Simulation summary

TASK predicts that V_Si near the interface of SiO2 on the polar faces of 4H-SiC (SiO2 on Si-face 4H-SiC(0001), interface 1, 3.2 Å deep in the 4H-SiC, site with 4 C neighbours) (remark: one site in one model; the same calculation in HSE06 missed its lab check) has a (-1/-2) charge transition level above the VBM of 4H-SiC of 1.68 eV, a (-2/-3) charge transition level above the VBM of 4H-SiC of 2.40 eV and a (-3/-4) charge transition level above the VBM of 4H-SiC of 2.94 eV.